First-principles data

Q: What does ωB97X-D3(BJ) give for gaseous Cr(OH)⁺ (quintet, cation of: hydroxochromium)?
A: The charge on the Cr atom from Hirshfeld population analysis (HPA) is 1.15 e, the total Hirshfeld charge on the hydroxido ligand is -0.15 e, the Hirshfeld spin population on the Cr atom is 3.92 and the Hirshfeld spin population on the hydroxo ligand is 0.08.

Q: What does rev-vdW-DF2//r2SCAN+rVV10 give for the reaction MoO2Cl2 → MoOCl2* + O* at a full inhibitor layer of aniline (bound by aniline → C6H6N* + ½ H2; 2.6 per nm²) on bare Mo(110) surface (supercell area of 1.54 nm²) (remark: not checked against measurements; the adsorbed precursor is ionized, so this holds only at about one per cell; the inhibitors move aside, over an unknown barrier)?
A: The activation energy from the adsorbed state is 0.50 eV.

Q: What does one-shot HSE06 on r2SCAN+rVV10 orbitals and geometries give for a free-standing (10-10) film of 7 cation layers cut from wurtzite (P63mc) GaN (bare) (remark: not checked against measurements; the k-mesh can miss a band edge)?
A: The ionization energy averaged over both surfaces is 6.50 eV, the E$_{vac}$ − E$_{CBM}$ averaged over both faces is 3.61 eV and the theoretical bandgap energy (counting any surface states) is 2.90 eV.

Q: What does r2SCAN+rVV10 give for monoclinic ZrO$_2$, space group P21/c, anion-doped with nitrogen (6.25% of anion sites) and containing 3.12% compensating oxygen vacancies (Zr$_{32}$O$_{58}$N$_4$ supercell, cell shape and volume relaxed to zero stress) (remark: not checked against measurements)?
A: The polycrystalline bulk modulus in the Hill approximation is 208 GPa and the Hill-averaged shear modulus is 92 GPa.

Q: What does PBE0-D3(BJ)//ωB97X-D3(BJ) give for the gas-phase dissociative electron attachment e⁻ + MoCpMe(CO)3 → MoCp(CO)3 + CH3⁻ (remark: not checked against measurements)?
A: The thermochemical threshold at 0 K is 1.94 eV.

Q: What does DD-RSH-CAM give for As at an interstitial site (As$_{\mathrm{i}}$) in cubic yttria (space group Ia-3, no. 206)?
A: The distance between As and its nearest neighbor O in the +5 charge state is 1.83 Å, the distance between As and its nearest neighbor O in the +3 charge state is 1.76 Å, the distance between As and its nearest neighbor O in the +1 charge state is 2.08 Å, the distance between As and its nearest neighbor O in the -1 charge state is 1.91 Å and the distance between As and its nearest neighbor Y in the -3 charge state is 2.52 Å.

Task: estimate the rev-vdW-DF2 on r2SCAN+rVV10 geometries result for the reaction Al-O + HF → Al-F + H-O of one molecule with one Al-O bond in glassy HfAl$_2$O$_5$ (for one 1.85 Å Al–O bond chosen for its low-energy transition state, attacked Al coordinated by 5 O, leaving O by 3 Al, Al–O–Al angles 95° and 125° to that bond) (remark: the same calculation in r2SCAN+rVV10 missed its lab check on reaction energies; a learned potential made the glass; other bonds change too; the search is unsure in glasses with a metal; the molecule falls apart with no barrier; the attacked bond doesn't fully break).
Answer: E(product) − E(empty glass) − E(free molecule) -0.58 eV

Task: estimate the rev-vdW-DF2 result for an adlayer of atomic I on Mo/Si-terminated tetragonal MoSi2(110) (1.25 nm² cell) (remark: the surface itself rearranges).
Answer: work function for an areal density of 8.0 adsorbates per nm² 4.84 eV and average Bader charge per adsorbate at a coverage of 8.0 nm⁻² -0.28 e

Task: estimate the ωB97M-V//ωB97X-D3(BJ) result for the gas-phase dissociation GeCl3(NHMe)⁺ → GeCl2(NHMe) + Cl⁺ (remark: not checked against measurements).
Answer: ΔE of dissociation at 0 K 7.77 eV

Q: What does DD-r2SCAN give for a substitutional Fe impurity at the Si site (FeSi) in quartz (silicon dioxide) (space group P3$_2$21, no. 154) (total magnetization (μB): 4 for q = 0, 5 for q = -1, metastable minimum for q = -1) (remark: such values missed their lab check)?
A: The lattice relaxation energy in charge state 0, starting from the relaxed structure of charge state -1 is 1.07 eV, the Huang–Rhys factor in charge state 0, starting from the geometry of charge state -1 is 27, the ħΩ (charge 0, 0/-1 configuration coordinate) is 31 meV, the lattice relaxation energy in charge state -1, starting from the relaxed structure of charge state 0 is 1.39 eV, the Huang–Rhys factor in charge state -1, starting from the geometry of charge state 0 is 33 and the ħΩ (charge -1, 0/-1 configuration coordinate) is 35 meV.

Task: estimate the ωB97X-D3(BJ) result for the reactant-side complex (gas-phase protolysis, TiCl$_4$ + H$_2$O$_2$ → Ti(OOH)Cl$_3$ + HCl) (2S+1 = 1).
Answer: scissile Ti–Cl bond distance 2.22 Å, Mayer bond order for the titanium–chlorine bond that undergoes cleavage in the reaction 1.04, scissile H–O bond distance 0.98 Å, Mayer bond order for the hydrogen–oxygen bond that undergoes cleavage in the reaction 0.94, separation of the titanium and oxygen atoms between which the reaction forms a bond 2.32 Å and MBO(Ti–O) for the bond formed during the reaction 0.32

Q: What does optB88-vdW//r2SCAN+rVV10 give for the reaction EtOH → OEt* + H* (by O-H scission; EtOH = ethanol) on bare C54-TiSi2(001) (1.57 nm² cell) (remark: r2SCAN+rVV10 missed its lab check on barriers; the slab has a lower form)?
A: The activation energy from the adsorbed state is 0.50 eV and the transition-state energy relative to the separated reactants is -0.70 eV.

Task: estimate the HSE06 result for the As–N complex (AsSi–NC) in 4H-silicon carbide (4H polytype, charge +1, spin 1/2, on the hexagonal site of C and the quasi-cubic site of Si, about Cs symmetry, nucleus: Si with 4 C at 1.88 Å, 3.03 Å from the atom with the most spin) (remark: the isotropic part lacks core polarization).
Answer: ²⁹Si principal hyperfine coupling constant (smallest in magnitude) -16.5 MHz, ²⁹Si hyperfine parameter A$_2$ (principal values ordered by magnitude) -17.3 MHz and largest-magnitude principal component of A(²⁹Si) -22.6 MHz

Task: estimate the dielectric-dependent r2SCAN hybrid on r2SCAN geometries result for the 30° Shockley partial in CdTe (space group F-43m) (Burgers vector 1/6⟨112⟩, line along ⟨110⟩, glide plane (111), core structure: glide set, unreconstructed, dipole array with cores 22 Å apart) (remark: the same calculation in r2SCAN missed its lab check).
Answer: mean dislocation core energy difference from the lowest r2SCAN structure, averaged over Cd and Te cores 0.002 eV/Å

Q: What does PBEsol on rescaled r2SCAN geometries give for a free-standing 0.74 nm thick (111) film of NiAl (space group Pm-3m) (9 atomic layers, both faces Al-terminated, with 7.1 O atoms/nm² adsorbed in an ordered layer on the top face, 300 K, current along [10-1]) (remark: not checked against measurements)?
A: The width-normalised Sharvin conductance G$_{Sh}$/W is 4.58 G₀/nm, the conductance per unit cross-section in the ballistic limit is 0.477 ×10¹⁵ S/m², the area-normalized ballistic conductance relative to bulk is 0.462, the conductivity ratio σ/σ$_{bulk}$ assuming equal, constant relaxation times is 0.356 and the ballistic conductance relative to the clean film along the same crystal direction is 0.472.

Q: What does HISS give for F on O's site in amorphous In-Ga-Zn oxide (In:Ga:Zn = 1:1:2) (at an O site originally bonded to Zn at 1.97 Å, Zn at 2.07 Å, In at 2.13 Å, In at 2.29 Å) (remark: a learned potential made the glass; not checked against measurements; one site in one model)?
A: The energy change on filling the oxygen vacancy from ½F$_2$ (charge 0 before and +1 after, Fermi level at the conduction band edge, negative if favourable) is -4.43 eV and the energy change on filling the oxygen vacancy from ½F$_2$ (charge +2 before and +1 after, Fermi level at the conduction band edge, negative if favourable) is -6.00 eV.